Simulation summary

According to DFT (r2SCAN), the (-111) surface of KBa7V4O16TeI (space group P1, no. 1) has a specific surface energy of 0.46 J/m².
According to DFT (r2SCAN), ordered Hf0.75Zr2.25O (space group R32, no. 155) has a formation energy per atom of -1.51 eV atom⁻¹.
At the G₀W₀@r2SCAN (with r2SCAN's spin-orbit coupling added) level, In5O5(OH)Cl4 (space group P21/m, no. 11) shows a calculated lowest direct energy gap at the G0W0 level including spin–orbit interaction of 2.84 eV and a calculated Eg,dir − Eg (G0W0+SOC) of 0.21 eV.
According to DFT (r2SCAN), LuAl4 (space group Imma, no. 74) has a formation energy per atom of -0.33 eV atom⁻¹.
Measurements on Ca3(PO4)2 (phase not stated) find a formation enthalpy of -4119 kJ/mol (298 K). According to hybrid DFT (HSE06), Ca3(PO4)2 (space group R-3m) has a formation energy per atom of -2.98 eV atom⁻¹.
At the r2SCAN+rVV10 level, CsLa2CuTeSe3 (space group Cmcm, no. 63) shows a bulk modulus B0 of 40 GPa.
According to DFT (r2SCAN), pseudobrookite-type iron dititanate has a G of 62 GPa and a Young's modulus of 168 GPa.
According to DFT (PBEsol), the (2-1-12) surface of Hf3TaWSi3N (space group P-31m, no. 162) has a specific surface energy of 2.39 J/m².
At the DFT (r2SCAN) level, Ti7C6N (space group Immm, no. 71) shows a formation energy per atom of -1.14 eV atom⁻¹.
According to r2SCAN+U, Al3VO6 (space group C2) has a cell volume per atom of 9.9 Å³/atom.
According to r2SCANh, β-magnesium molybdate has a net spin moment of 0.00 Bohr magnetons per atom.
At the hybrid DFT (HSE06) level, RaGe2O5 (space group Cmce, no. 64) shows a cell volume per atom of 12.8 Å³/atom.